Computed values

When SnSr2 (space group Pnma) is calculated with hybrid DFT (HSE06), the formation energy from the elements is -0.69 eV/atom. When AsGaLa2 (space group Cmcm) is calculated with DFT (r2SCAN), the formation energy from the elements is -1.25 eV/atom. We ran hybrid DFT (HSE06) on Ca3SnTe4 (space group R-3m) and found that its formation energy from the elements is -1.43 eV/atom. We ran r2SCAN+U on Mg30NiO32Y (space group P4/mmm) and found that its formation energy from the elements is -2.97 eV/atom. We ran DFT (r2SCAN) on GeMg2N4Pb (space group Pmn21) and found that its formation energy from the elements is -0.37 eV/atom. We ran hybrid DFT (HSE06) on MoO6Y3 (space group Ia-3) and found that its formation energy from the elements is -3.17 eV/atom. When O3PdSr2 (space group C2/c) is calculated with hybrid DFT (HSE06), the formation energy from the elements is -2.13 eV/atom. When Sn4Y5 (space group Cmce) is calculated with DFT (r2SCAN), the formation energy from the elements is -0.89 eV/atom. We ran DFT (r2SCAN) on CoSb2-type P2Rh and found that its formation energy from the elements is -0.74 eV/atom. We ran r2SCAN+rVV10 on elpasolite K2NaScF6 (space group Fm-3m) and found that its formation energy from the elements is -3.63 eV/atom. When BaCo2(PO4)2·H2O (space group C2) is calculated with r2SCAN+U, the formation energy from the elements is -2.20 eV/atom. We ran r2SCAN+rVV10 on Cd3STe2 (space group P3m1) and found that its formation energy from the elements is -0.56 eV/atom.